compound; symmetry; system; functional; remark; result; measured
monoclinic SnIrSe₄; P2/m, No. 10; using the IrSnS₄ cell parameters; LDA (VWN); -; electronic density of states near the Fermi level (within about 0.2 eV) 0.338 states/eV per atom; -
rhombohedral Sn₄AgAu₂; R-3m, No. 166; using the Pt₂AgSn₄ cell parameters; AM05; -; electronic density of states near the Fermi level (within about 0.2 eV) 0.386 states/eV per atom; -
cubic Cu₃Ge; Pm-3m, No. 221; strained +0.75% in shear between [001] and [110]; PBEsol+D3(BJ); -; "electronic density of states near the Fermi level (within about 0.2 eV) 0.294 states/eV per atom; mean magnitude of the group velocity on the Fermi surface 10.11 10⁵ m/s; energy difference ΔE with respect to the unstrained lattice 0.187 meV per atom; τ 0.656 GPa"; -
cubic InCu₃; Fm-3m, No. 225; -; mBEEF; -; "electronic density of states near the Fermi level (within about 0.2 eV) 0.258 states/eV per atom; mean magnitude of the group velocity on the Fermi surface 12.84 10⁵ m/s"; -
hexagonal PdHfSb; P-62m, No. 189; under biaxial strain of +1% in the (0001) plane, other dimensions fixed; r2SCAN; -; "electronic density of states near the Fermi level (within about 0.2 eV) 0.741 states/eV per atom; energy difference ΔE with respect to the unstrained lattice 3.351 meV per atom; half-trace of the in-plane stress tensor (compression negative) 2.784 GPa"; -
trigonal VZrTiS₆; P3m1, No. 156; -; PBEsol; -; "electronic density of states near the Fermi level (within about 0.2 eV) 0.252 states/eV per atom; spin polarisation near the Fermi level 57.99 %; maximum spin magnetic moment on a single atom 1.333 Bohr magnetons"; -
MoPt2Se4STe; Cm; -; BLYP; -; electronic density of states near the Fermi level (within about 0.2 eV) 0.362 states/eV per atom; -
monoclinic AuPTe; Cm, No. 8; +2.4% [010] uniaxial strain, lateral dimensions fixed; MGGAC; -; electronic density of states near the Fermi level (within about 0.2 eV) 0.242 states/eV per atom; -
Ni3Rh3Al2; Pmmm; -; r2SCAN; -; "electronic density of states near the Fermi level (within about 0.2 eV) 0.632 states/eV per atom; spin polarisation near the Fermi level -39.73 %; maximum spin magnetic moment on a single atom 0.838 Bohr magnetons"; -
trigonal Cd₂AgY₃; P-3m1, No. 164; -; TM; -; electronic density of states near the Fermi level (within about 0.2 eV) 1.013 states/eV per atom; -
AgCu; P4/mmm; +1% uniaxial strain along [100]; MN12-SX; -; electronic density of states near the Fermi level (within about 0.2 eV) 0.230 states/eV per atom; -
rhombohedral CrCaF₆; R-3m, No. 166; using the SrCrF₆ cell parameters; r2SCAN; -; "electronic density of states near the Fermi level (within about 0.2 eV) 0.579 states/eV per atom; spin polarisation near the Fermi level 100 %; maximum spin magnetic moment on a single atom 2.045 Bohr magnetons"; -
tetragonal CuTiSc₂; P4/mmm, No. 123; uniaxial [001] strain of -0.5%; LDA; -; "electronic density of states near the Fermi level (within about 0.2 eV) 1.178 states/eV per atom; mean magnitude of the group velocity on the Fermi surface 2.400 10⁵ m/s"; -
tetragonal Cu₃Ta₅; P4/mmm, No. 123; -; AM05; -; electronic density of states near the Fermi level (within about 0.2 eV) 0.740 states/eV per atom; -
AuPd2CuSn2; P3m1; +1% uniaxial strain along [1-100], other dimensions held; PBEsol; -; "electronic density of states near the Fermi level (within about 0.2 eV) 0.326 states/eV per atom; energy difference ΔE with respect to the unstrained lattice 0.966 meV per atom; uniaxial normal stress (compression negative) 1.808 GPa"; -
tetragonal NdOI; P4/nmm, No. 129; -; rev-vdW-DF2; -; "electronic density of states near the Fermi level (within about 0.2 eV) 1.721 states/eV per atom; spin polarisation near the Fermi level 100 %; maximum spin magnetic moment on a single atom 2.872 Bohr magnetons"; -
tetragonal Pt₅Cr₃; P4/mmm, No. 123; -; PBEsol; doubtful: it relaxed to a cell whose proportions differ from the given one's by over 8%; "electronic density of states near the Fermi level (within about 0.2 eV) 1.000 states/eV per atom; spin polarisation near the Fermi level 5.27 %; maximum spin magnetic moment on a single atom 0.361 Bohr magnetons"; -
B2 TiNi; Pm-3m, No. 221; -; mBEEF; -; "electronic density of states near the Fermi level (within about 0.2 eV) 1.215 states/eV per atom; mean magnitude of the group velocity on the Fermi surface 3.609 10⁵ m/s"; -
cubic Cu₃ZrS₄; P-43m, No. 215; -; PBEsol; -; electronic density of states near the Fermi level (within about 0.2 eV) 0.963 states/eV per atom; -
orthorhombic Ag₃Sr; Pmmn, No. 59; -; SOGGA; -; "electronic density of states near the Fermi level (within about 0.2 eV) 0.366 states/eV per atom; ΔE (vs. R-3m phase) -8.55 meV per atom"; -
CaCuFeP2; I-4m2; -; vdW-DF2; "not the ground state; doubtful: it relaxed to a cell whose proportions differ from the given one's by over 8%"; "electronic density of states near the Fermi level (within about 0.2 eV) 0.576 states/eV per atom; spin polarisation near the Fermi level -25.43 %; maximum spin magnetic moment on a single atom 2.090 Bohr magnetons"; -
rhombohedral MnTe₂; R-3m, No. 166; -; rev-vdW-DF2; -; "electronic density of states near the Fermi level (within about 0.2 eV) 0.726 states/eV per atom; spin polarisation near the Fermi level -17.41 %; maximum spin magnetic moment on a single atom 2.927 Bohr magnetons"; MnTe2 (cubic, Pa-3): ordered moment = 5 μB (for Mn, 4.2 K)
tetragonal CoW₅Nb₄; P4/mmm, No. 123; -; PBEsol; -; "electronic density of states near the Fermi level (within about 0.2 eV) 0.727 states/eV per atom; spin polarisation near the Fermi level -6.05 %; maximum spin magnetic moment on a single atom 0.992 Bohr magnetons"; -
monoclinic Pt₄Ca₅; C2/m, No. 12; under biaxial strain of +2.25% in the (001) plane, other dimensions fixed; PBEsol; doubtful: the k-mesh, or the interpolation on it, may be too coarse; electronic density of states near the Fermi level (within about 0.2 eV) 0.312 states/eV per atom; -
trigonal In₃Fe₂; P-3m1, No. 164; -; HSE06; -; "electronic density of states near the Fermi level (within about 0.2 eV) 0.186 states/eV per atom; spin polarisation near the Fermi level -6.38 %; maximum spin magnetic moment on a single atom 2.799 Bohr magnetons"; -
tetragonal Al₃CoNi₂; P4/mmm, No. 123; using the Pt₂CoAl₃ cell parameters; r2SCAN; -; "electronic density of states near the Fermi level (within about 0.2 eV) 0.453 states/eV per atom; isotropic shear modulus μ (Hill approximation) 59.99 GPa; isotropic Young's modulus in the Voigt–Reuss–Hill (VRH) scheme 148.2 GPa; elastic stiffness constant C11 205.6 GPa; elastic stiffness constant C12 29.81 GPa; elastic stiffness constant C13 74.74 GPa"; -
tetragonal NiTa₃W₂; P4/mmm, No. 123; strained +4.5% in shear between [001] and [100]; LDA; -; "electronic density of states near the Fermi level (within about 0.2 eV) 0.919 states/eV per atom; energy difference ΔE with respect to the unstrained lattice 7.758 meV per atom; τ 3.596 GPa"; -
tetragonal Ru₅MoSi₄; P4/mmm, No. 123; -; r2SCAN; -; "electronic density of states near the Fermi level (within about 0.2 eV) 0.270 states/eV per atom; isotropic shear modulus μ (Hill approximation) 122.2 GPa; isotropic Young's modulus in the Voigt–Reuss–Hill (VRH) scheme 320.9 GPa; elastic stiffness constant C11 538.2 GPa; elastic stiffness constant C12 144.6 GPa; elastic stiffness constant C13 175.4 GPa"; -
tetragonal CuRuCaSi₂; I-4m2, No. 119; -; optB88-vdW; -; electronic density of states near the Fermi level (within about 0.2 eV) 0.552 states/eV per atom; -
hexagonal ZnSc₆Te₂; P-62m, No. 189; -; OFR2; -; electronic density of states near the Fermi level (within about 0.2 eV) 1.121 states/eV per atom; -
tetragonal AlLiYLa; P4mm, No. 99; -; PBEsol; -; "electronic density of states near the Fermi level (within about 0.2 eV) 0.678 states/eV per atom; mean magnitude of the group velocity on the Fermi surface 2.756 10⁵ m/s"; -
rhombohedral ZrBaN₂; R-3m, No. 166; under biaxial strain of +1.6% in the (10-10) plane, other dimensions fixed; PBEsol; doubtful: the average over energy may be far from the value at the Fermi level itself, and can even change the other way; electronic density of states near the Fermi level (within about 0.2 eV) 0.184 states/eV per atom; -